Calculated properties

WC run on Au2NiSn (space group P4/mmm) finished: N(E) within ~0.2 eV of E_F = 0.605 states/eV per atom
rVV10 run on VPt2S6 (space group C2/m, #12) finished: N(E) within ~0.2 eV of E_F = 0.467 states/eV per atom, spin polarization near E_F = 91.73 %, largest local spin magnetic moment μ_spin = 1.065 Bohr magnetons
DFT (LDA) run on Pd5VAs (space group P4/mmm, #123) finished: N(E) within ~0.2 eV of E_F = 0.906 states/eV per atom, spin polarization near E_F = 59.69 %, Voigt–Reuss–Hill shear modulus = 66.72 GPa, modulus of elasticity (Hill average) = 180.3 GPa, C11 = 267.8 GPa, C12 = 170.7 GPa
DFT-PBEsol run on Ni2RhSc3Ge3 (space group Amm2, #38), +2.25% shear strain between [001] and [010] finished: N(E) within ~0.2 eV of E_F = 0.499 states/eV per atom, energy difference ΔE with respect to the unstrained lattice = 1.938 meV per atom, τ = 1.790 GPa
TM run on NbHf3C2Si2 (space group P3m1, #156), +4.5% uniaxial strain along [1-100] finished: N(E) within ~0.2 eV of E_F = 0.414 states/eV per atom
MS0 run on MgTcF6 (space group R-3), at 5 GPa (remark: doubtful: the average over energy may be far from the value at the Fermi level itself, and can even change the other way) finished: N(E) within ~0.2 eV of E_F = 1.296 states/eV per atom
DFT-r2SCAN run on MnTe5 (space group Cmmm, #65) (remark: not the ground state) finished: N(E) within ~0.2 eV of E_F = 0.227 states/eV per atom, spin polarization near E_F = 41.75 %, largest local spin magnetic moment μ_spin = 4.262 Bohr magnetons
DFT (LDA) run on LaLiCu2Ni2 (space group P-3m1) finished: N(E) within ~0.2 eV of E_F = 0.542 states/eV per atom
DFT-PBEsol run on MoZr3CN3 (space group P4/mmm, #123) finished: N(E) within ~0.2 eV of E_F = 0.486 states/eV per atom, Voigt–Reuss–Hill shear modulus = 157.5 GPa, modulus of elasticity (Hill average) = 397.9 GPa, C11 = 539.3 GPa, C12 = 137.3 GPa, C13 = 130.8 GPa
DFT-PBEsol run on Ga5NiU (space group P4/mmm, #123) (remark: not the ground state) finished: N(E) within ~0.2 eV of E_F = 0.978 states/eV per atom, spin polarization near E_F = 44.61 %
r2SCAN+D3(BJ) run on Ag4Mg2Sr (space group I4/mmm, #139) (remark: doubtful) finished: N(E) within ~0.2 eV of E_F = 0.326 states/eV per atom
DFT-PBEsol run on BiIn2Au2 (space group P-3m1, #164), on the lattice of Au2In2Sb (remark: doubtful: the k-mesh, or the interpolation on it, may be too coarse) finished: N(E) within ~0.2 eV of E_F = 0.383 states/eV per atom